Formula, System, Functional, Remark, Result
amorphous SiO2 with 4.1 OH per 100 Å² of surface, "reaction O-[C3H9Si]* + Ru(EtCp)2 → O-Ru(EtCp)* + [C3H9Si]EtCp (Ru(EtCp)2 = bis(ethylcyclopentadienyl)ruthenium) at a full inhibitor layer of (diethylamino)trimethylsilane (bound by SiMe3(NEt2) + H* → SiC3H9* + C4H11N; 2.8 per nm²), less one molecule per cell,, cell footprint 1.45 nm²", ωB97M-V//r2SCAN+rVV10, not checked against measurements; one patch of a glass that a learned potential made; the slab has a lower form, "reaction energy before product desorption, relative to the separated reactants 2.70 eV; reaction energy from the separated reactants to the separated products 3.71 eV"
dissociation step *Co(PF3)2 → *Co(PF3) + *PF3 on the (0001) facet of Co, -, RPBE//rev-vdW-DF2, this method puts whole depositions too far uphill; a bond is so stretched that an adsorbate may be little more than its pieces; a ligand is bound by another atom than usual, energy of reaction with all species adsorbed separately -0.32 eV
Mo4 cluster adsorbed on clean RuAl(110), "most stable configuration found, no reaction with the surface", r2SCAN+rVV10, this method missed its lab check; the program warned about an electronic state; the slab's magnetism may be an artefact, "energy released per atom when isolated adatoms aggregate into the cluster (positive if exothermic) 0.32 eV; ΔE for detaching one adatom to infinite separation on the surface 0.61 eV; energy per atom relative to the bulk metal 1.15 eV; cohesive energy per atom of the adsorbed cluster, including its bonding to the surface, vs. free atoms (positive = bound) 4.84 eV; fragmentation energy, N → 2 + 2 atoms, both fragments adsorbed 1.02 eV"
"monoclinic Hf0.5Zr0.5O2 of space group P21/c doped with Gd (6.25% of cation sites) and Ce (3.12% of cation sites), compensated by vacancies on 1.56% of O sites", "relaxed lattice parameters and positions (zero stress), one Zr15Hf14Gd2CeO63 SQS, no configurational averaging", r²SCAN, not checked against measurements, average high-frequency dielectric constant ε_∞ 4.69